At the r2SCAN+rVV10 level, a surface Si atom (bonded to 2 Si, and to O and Ru of the adsorbate; 2.4 Å below the adsorbate-free surface's top heavy atom) beside reacted RuO4 (split into ORu (on Si) and 3 × O (on Si)) on Si(100)(2×1) with 0.5 ML NH2 and 0.5 ML H paired on each dimer, with NH2 confined to one side of the row (at a coverage of 0.85/nm²) (remark: other products may be lower) shows a shortest bond length Si-Si of 2.34 Å, a longest bond length Si-Si of 2.53 Å, a bond length Si-O (to the adsorbate) of 1.71 Å and a bond length Si-Ru (to the adsorbate) of 2.45 Å. According to r2SCAN+rVV10, a surface Si atom (bonded to 2 Si and 4 Ti, and to Se of the adsorbate; level with the adsorbate-free surface's top heavy atom) beside reacted H2Se (split into HSe (on Si and Ti) and H (on Si and Ti)) on bare C54-TiSi2(001) (coverage 0.64 per nm²) (remark: the thin slab distorts; the surface is metastable, as it has a lower form; other products may be lower) has a shortest bond length Si-Si of 2.54 Å, a longest bond length Si-Si of 2.55 Å, a shortest bond length Si-Ti of 2.61 Å, a longest bond length Si-Ti of 2.95 Å and a bond length Si-Se (to the adsorbate) of 2.52 Å.